- ZrFeSb (P6_3mc, No. 186): optB88-vdW density of states within about 0.2 eV of the Fermi level 0.727 states/eV per atom, spin polarisation near the Fermi level -87.62 %, largest spin moment on one atom 1.118 μB
- hafnium monosilicide (Fm-3m, No. 225): DFT (LDA) density of states within about 0.2 eV of the Fermi level 0.260 states/eV per atom, mean Fermi velocity 4.442 10⁵ m/s, energy relative to the Pnma structure 293.5 meV/atom
- D019 Ti3Sn (P6_3/mmc, No. 194): DFT-PBEsol density of states within about 0.2 eV of the Fermi level 1.074 states/eV per atom
- Cd4ZnSe5 (R-3m, No. 166): DFT-PBEsol density of states within about 0.2 eV of the Fermi level 0.309 states/eV per atom
- LaPdAuSn2 (P4/nmm, No. 129), under uniaxial strain of +1.5% in the [110] direction: DFT-r2SCAN density of states within about 0.2 eV of the Fermi level 0.395 states/eV per atom, energy relative to the unstrained cell 1.046 meV/atom, uniaxial stress, positive in tension 0.940 GPa
- Sn5Pb2Si3 (Imm2), on the lattice of Sn5Ge2Si3: DFT-PBEsol density of states within about 0.2 eV of the Fermi level 0.178 states/eV per atom
- ZrScGa4 (P6/mmm, No. 191): DFT-r2SCAN density of states within about 0.2 eV of the Fermi level 0.269 states/eV per atom
- BaSrAu4Sn4 (P4mm, No. 99): DFT-r2SCAN (remark: doubtful: the k-mesh, or the interpolation on it, may be too coarse) density of states within about 0.2 eV of the Fermi level 0.434 states/eV per atom
- Sc2Ru6B (Fm-3m, No. 225): LAK density of states within about 0.2 eV of the Fermi level 1.172 states/eV per atom
- Ti2Ir2In (P4/mbm, No. 127): vdW-DF-cx density of states within about 0.2 eV of the Fermi level 0.681 states/eV per atom
- MnZn (P4/mmm, No. 123): DFT-r2SCAN density of states within about 0.2 eV of the Fermi level 0.462 states/eV per atom, mean Fermi velocity 6.492 10⁵ m/s, spin polarisation near the Fermi level -29.36 %, shear modulus (Hill average) 46.54 GPa, Young's modulus (Hill average) 120.1 GPa, elastic constant C11 172.9 GPa
- BaLaC (P4/nmm, No. 129), same cell size and shape as BaLaO: DFT-r2SCAN density of states within about 0.2 eV of the Fermi level 1.020 states/eV per atom
- BaPtN (P4_2/mmc, No. 131): r²SCAN-L density of states within about 0.2 eV of the Fermi level 0.318 states/eV per atom
- CaLaIrCo (Amm2, No. 38): LDA+SOC density of states within about 0.2 eV of the Fermi level 0.853 states/eV per atom, largest spin moment on one atom 0.450 μB, largest orbital moment on one atom, in size 0.048 μB
- WAlS4 (Cmmm): DFT-r2SCAN density of states within about 0.2 eV of the Fermi level 0.580 states/eV per atom
- Y3Pd2In3 (P-62m, No. 189), (0001) in-plane biaxial strain of -2.4%: DFT-HSE06 (remark: doubtful) density of states within about 0.2 eV of the Fermi level 0.494 states/eV per atom, energy relative to the unstrained cell 11.45 meV/atom
- ScAuSn5 (P4/mmm, No. 123), same cell size and shape as ScAuIn5: DFT (LDA) (remark: doubtful) density of states within about 0.2 eV of the Fermi level 0.666 states/eV per atom
- Cr3Fe3Ge2 (R32, No. 155): DFT-r2SCAN density of states within about 0.2 eV of the Fermi level 0.729 states/eV per atom, spin polarisation near the Fermi level -2.82 %, largest spin moment on one atom 2.126 μB
- V2MoSe4Te2 (P-6m2): rev-vdW-DF2 density of states within about 0.2 eV of the Fermi level 0.490 states/eV per atom, spin polarisation near the Fermi level -36.56 %, largest spin moment on one atom 0.856 μB
- PtPdHgIn (Pmmm, No. 47): DFT-PBEsol density of states within about 0.2 eV of the Fermi level 0.440 states/eV per atom, mean Fermi velocity 6.602 10⁵ m/s
- Ni2Pd2Si (Cmmm, No. 65): PBEsol+SOC density of states within about 0.2 eV of the Fermi level 0.684 states/eV per atom
- Cu5Al4 (I4/mmm, No. 139): SG4 density of states within about 0.2 eV of the Fermi level 0.331 states/eV per atom
- MnFe2MgN (P4/mmm, No. 123): WC density of states within about 0.2 eV of the Fermi level 0.817 states/eV per atom, spin polarisation near the Fermi level -21.21 %, largest spin moment on one atom 1.322 μB
- W2Mo2Ni (P1, No. 1), (001) plane strained biaxially by +1.5%, remaining dimensions unchanged: DFT-r2SCAN density of states within about 0.2 eV of the Fermi level 0.964 states/eV per atom, energy relative to the unstrained cell 11.46 meV/atom, mean in-plane stress, positive in tension 8.282 GPa
- Ti6MoCu (Pmmm, No. 47): BEEF-vdW density of states within about 0.2 eV of the Fermi level 1.345 states/eV per atom
- AuAg6 (R-3m, No. 166), under an applied pressure of 10 GPa: DFT (LDA) density of states within about 0.2 eV of the Fermi level 0.264 states/eV per atom
- LaZn2GaAl (Imm2, No. 44), (001) plane strained biaxially by +1%, remaining dimensions unchanged: rev-vdW-DF2 density of states within about 0.2 eV of the Fermi level 0.308 states/eV per atom
- RbAgCu2H4 (F-43m): DFT (LDA) density of states within about 0.2 eV of the Fermi level 0.086 states/eV per atom
- Sc3ZnC (Cmcm, No. 63), same cell size and shape as Sc3ZnO: DFT-r2SCAN density of states within about 0.2 eV of the Fermi level 1.061 states/eV per atom
- B2 RuGa (Pm-3m, No. 221), (001) plane strained biaxially by +1.5%, remaining dimensions unchanged: SCAN density of states within about 0.2 eV of the Fermi level 0.846 states/eV per atom, mean Fermi velocity 5.091 10⁵ m/s, energy relative to the unstrained cell 10.55 meV/atom, mean in-plane stress, positive in tension 7.714 GPa
- Y2NiAl4Ge2 (I4/mmm, No. 139), (110) in-plane biaxial strain of -3.6%: WC density of states within about 0.2 eV of the Fermi level 0.349 states/eV per atom
- ZrNiGa (P6_3/mmc, No. 194): OFR2 density of states within about 0.2 eV of the Fermi level 0.932 states/eV per atom